DFT results

DFT (PBEsol) gives a neutral Ca-on-Ba antisite in orthorhombic BaCaMnTe₃ (No. 63) (36-atom cell, chemical potentials of the pure elements) (remark: not the ground state) a defect formation enthalpy ΔHf of 0.89 eV.

DFT (PBEsol) predicts that Mn substituting for Cu in AgCu2PS4 (Pmn21) (1 in 8) has a total spin moment ms of the cell of 4 μ_B and a maximum local spin moment of 3.336 μ_B.

DFT (r2SCAN) gives the neutral Al vacancy in orthorhombic LaIrAl (No. 62) (supercell size: 24 atoms) a max. displacement of host atoms of 0.291 Å.

MACE-MPA-0 (machine-learned potential) gives neutral interstitial O in rhombohedral Ca₂BiTaO₆ (No. 148) (30-atom cell, chemical potentials of the pure elements) (remark: doubtful: the cells may differ in a second way, such as a distortion that only some of them made, so their differences needn't come from the stated change) a defect formation enthalpy ΔHf of 0.18 eV.

vdW-DF3-opt2 gives substitutional Sb on the Mo site in WC-type MoC (site fraction 1/18) a ΔE_sub of 5.98 eV.

r2SCAN+D4 gives triclinic Na₃Sr₃La₃O₂F₁₆ (No. 1) (intermediate pair) a total spin moment ms of the cell of 2 μ_B, a maximum local spin moment of 0.909 μ_B and a pair interaction energy E_int (negative values indicate attraction) of 0.001 eV.

DFT (PBEsol) predicts that a (10-11) film of MgSnP (about 8 Å thick (on the ordered crystal's own axes), with Si for the outermost Sn) has a calculated band gap of 0.00 eV.

DFT (PBEsol) gives In5PAs4 (I4/mmm) a lowest zone-centre optic mode frequency (negative when imaginary) of 29.94 1/cm.

DFT (LDA) predicts that the neutral Te vacancy in rhombohedral Sb₃Te₂ (No. 166) (supercell size: 65 atoms) has an electronic density of states near the Fermi level (within about 0.4 eV) of 0.493 states/eV per atom.

hybrid DFT (HSE06) predicts that a (100) slab of orthorhombic CoPS (No. 29) (10.7-Å-thick slab) has a calculated minimum direct band gap of 1.108 eV.

HSE06+D3 gives monoclinic TiSnPt₂Se₈ (No. 8) a calculated band gap of 1.02 eV.

DFT (r2SCAN) predicts that MgZnSe2 (Cmmm) has a formation energy from the elements of -1.10 eV atom⁻¹.

DFT (r2SCAN) gives a thin (110)-oriented layer of MgY₂Au (roughly 8 Å in thickness, outermost Au sites occupied by Pd) a workfunction of 3.48 eV.

TM predicts that the neutral Fe vacancy (3-fold site) in orthorhombic Fe₆B₂Si (No. 71) (36-atom cell, chemical potentials of the pure elements) (remark: doubtful: it includes the strain energy of another functional's geometry) has a defect formation enthalpy ΔHf of 2.01 eV.

DFT (r2SCAN) gives hexagonal SrRh₆SbAs₃ (No. 187) a unit cell dimension a of 7.360 Å and a cell length c of 3.882 Å.

r2SCAN+rVV10 gives a (110) slab of cubic TiRuRhAl (No. 216) (6.4-Å-thick slab) an electronic density of states near the Fermi level (within about 0.2 eV) of 0.615 states/eV per atom.